When LaZr₂CoIr (Cmcm, orthorhombic) is calculated with HSE06, the density of states N(E) averaged over approximately EF ± 0.2 eV is 0.582 states/eV per atom.
When ScVB₄ (P6/mmm, hexagonal) is calculated with LDA, the density of states N(E) averaged over approximately EF ± 0.2 eV is 0.194 states/eV per atom, the G_Hill is 257.1 GPa, the Young's modulus E in the Hill approximation is 578.6 GPa, the single-crystal elastic constant C11 is 650.0 GPa, the single-crystal elastic constant C12 is 73.19 GPa and the single-crystal elastic constant C13 is 106.4 GPa.
When CuAl (P2/m) is calculated with LDA (VWN), the density of states N(E) averaged over approximately EF ± 0.2 eV is 0.327 states/eV per atom.
Experimentally, unstrained CoPt3 (Cu3Au type, Pm-3m) has an ordered moment of 1.64 μB (for Co, atomically ordered). We ran HSE06 on CoPt₃ (C2/m, monoclinic) (biaxially strained by +3.6% in the (001) plane, cell otherwise fixed) and found that its density of states N(E) averaged over approximately EF ± 0.2 eV is 0.472 states/eV per atom, its near-EF spin polarization is -38.43 %, its maximum spin magnetic moment on a single atom is 2.539 Bohr magnetons, its E_strain is 53.05 meV atom⁻¹ and its avg. in-plane stress (+ = tension) is 14.47 GPa.
When FeSi-type PtAl ((111) plane strained biaxially by -1.6%) is calculated with PBEsol, the density of states N(E) averaged over approximately EF ± 0.2 eV is 0.197 states/eV per atom, the E_strain is 7.423 meV atom⁻¹ and the avg. in-plane stress (+ = tension) is -5.249 GPa.
We ran vdW-DF on purple plague (AuAl₂) (Fm3̄m, cubic) and found that its density of states N(E) averaged over approximately EF ± 0.2 eV is 0.316 states/eV per atom and its average Fermi velocity is 10.99 10⁵ m/s.
When LiMoOsAl (F4̄3m, cubic) ((001) plane strained biaxially by +1.2%) is calculated with MS0, the density of states N(E) averaged over approximately EF ± 0.2 eV is 0.105 states/eV per atom, the E_strain is 3.442 meV atom⁻¹ and the avg. in-plane stress (+ = tension) is 3.331 GPa.
We ran optB86b-vdW on Ti₂WIn (P4/mmm, tetragonal) (under uniaxial strain of +2% in the [110] direction) and found that its density of states N(E) averaged over approximately EF ± 0.2 eV is 0.669 states/eV per atom, its average Fermi velocity is 3.264 10⁵ m/s, its E_strain is 4.055 meV atom⁻¹ and its tension-positive uniaxial stress is 3.877 GPa.